Computed values

| compound | space group | case | theory | remark | result |
|---|---|---|---|---|---|
| Cu3 O5 Sr2 | No. 65 | point defect Rb_Sr, 1 in 8 | MACE-MPA-0 (machine-learned potential) | - | substitution energy E_sub 3.78 eV |
| Au1 Si1 Y1 | No. 186 | (11-20)-oriented surface, 10.6 Å film | PBEsol | - | DOS near EF (about ±0.2 eV) 0.377 states/eV per atom |
| Co1 Rh1 | No. 141 | (110)-oriented surface, 5.1 Å film | HSE06 | - | theoretical electronic band gap 0.00 eV |
| Ca1 In3 | No. 194 | point defect V_Ca (q = 0), 24-atom cell | HSE06 | - | DOS near EF (about ±0.4 eV) 0.476 states/eV per atom |
| Al3 Co2 Fe1 | No. 123 | (110)-oriented surface, 4.0 Å film | GAM | doubtful: it includes the strain energy of another functional's geometry | E_surf 2.58 J/m² |
| TiAl3-type TaPd3 | - | vanadium dopant on a palladium site (site 1 of 2), 1 in 27 | r2SCAN | - | DOS near EF (about ±0.4 eV) 0.426 states/eV per atom; spin polarization around the Fermi energy 1.81 %; total magnetization of the cell 1.738 Bohr magnetons; maximum local spin moment 1.216 Bohr magnetons |
| Al1 Co5 Nb1 Ti1 | No. 25 | - | r2SCAN | - | length of lattice vector a 3.415 angstrom; b lattice parameter 3.717 angstrom; cell parameter along the c axis 7.529 angstrom |
| Ge2 Ti2 V1 | No. 127 | (100)-oriented surface, 9.8 Å film | PBEsol | - | net magnetization 0.24 μ_B/atom |
| Co4 Cu3 Hf8 Rh1 | No. 139 | - | PBEsol | doubtful: the cells may be in different spin or electronic states, so their differences needn't come from the stated change | DOS near EF (about ±0.4 eV) 0.894 states/eV per atom |
| Na1 O5 P1 Te1 | No. 2 | - | MACE-MPA-0 (machine-learned potential) | - | GH 21.84 GPa; aggregate Young's modulus Y (VRH) 53.43 GPa; Poisson's ratio νH in the Hill approximation 0.223; polycrystalline longitudinal sound velocity 4.036 km s⁻¹; transverse wave speed cT in a polycrystalline solid 2.410 km s⁻¹; elastic Debye temperature θD 326.1 K |
| O2 Sn1 V1 | No. 166 | (11-20)-oriented surface, 4.6 Å film | r2SCAN | - | mean NN distance 2.002 angstrom; distance between the top and bottom atomic planes of the slab 3.473 angstrom; minimum nearest-neighbour distance 1.854 angstrom |
| La2PtPd2 | Immm | (010) surface, 13.3 Å film | vdW-DF3-opt2 | - | DOS near EF (about ±0.2 eV) 0.757 states/eV per atom |
| N6 Ru1 Ti3 Zr2 | No. 12 | (010)-oriented surface, 4.6 Å film | PBEsol | - | DOS near EF (about ±0.2 eV) 0.815 states/eV per atom |
| Al1 Co1 Mn2 | No. 99 | (110)-oriented surface, 6.0 Å film | BEEF-vdW | - | DOS near EF (about ±0.2 eV) 0.731 states/eV per atom; spin polarization around the Fermi energy -27.04 %; maximum local spin moment 3.622 Bohr magnetons |
| Hf3 Se2 | No. 139 | two-dimensional crystal, 3 layers | r2SCAN+rVV10 | - | DOS near EF (about ±0.2 eV) 0.288 states/eV per atom |
| HfSnO4 | Pnc2 | - | r2SCAN | - | effective mass of electrons 0.45 m0 |
| Ir3 Mo1 Ti4 | No. 139 | (100)-oriented surface, 8.8 Å film | PET-OMAD-S (machine-learned potential) | - | E_surf 2.39 J/m² |
| CrB-type NbB | Cmcm | Pt substituting for Nb, 1 in 14 | HSE06 | - | substitution energy E_sub 2.54 eV |
| Ga2 La5 Ru3 | No. 199 | point defect In_Ga, 1 in 8 | r2SCAN | - | substitution energy E_sub 0.27 eV |
| Ba6 N6 O1 Ru2 | No. 148 | - | r2SCAN+D3(BJ) | - | ΔEf -0.98 eV atom⁻¹ |
| Hf1 S1 Se3 Zr1 | No. 10 | point defect Hf_i (q = 0), 24-atom cell, from the pure elements | r2SCAN+rVV10 | doubtful | defect formation energy -1.49 eV |
| MoVC2 | P-3m1 | - | PBEsol+DMFT | - | highest long-lived on-site d-electron moment in the paramagnetic (PM) phase 0.292 Bohr magnetons; maximum short-time (τ = 0) d-shell moment 1.758 Bohr magnetons; QP mass enhancement 1.260 |
| Sr2MgSb2 | Cmc21 | - | SevenNet-0 (machine-learned potential) | - | average volume per atom 34.7 Å3/atom |
| Au1 Cl2 K1 | No. 12 | (100)-oriented surface, 12.2 Å film | HISS | doubtful: it includes the strain energy of another functional's geometry | E_surf 0.07 J/m² |